Calculated properties

At the r2SCAN meta-GGA level, arsenic replacing sulfur (site 4 of 5) in monoclinic Re2Mo2S5Te3 in Pm, monoclinic (1 in 10) shows a density of states within about 0.4 eV of the Fermi energy of 0.379 states/eV per atom.